Calculated properties

r2SCAN+rVV10 gives a surface Rh atom (bonded to 9 Rh, and to C of the adsorbate; 0.1 Å above the adsorbate-free surface's top heavy atom) beside intact adsorbed HCHO on bare Rh(111) (coverage 1.01 per nm²) a min. Rh-Rh bond distance of 2.65 Å, a longest Rh-Rh bond distance of 2.74 Å and a Rh–C bond length to the adsorbate of 2.06 Å.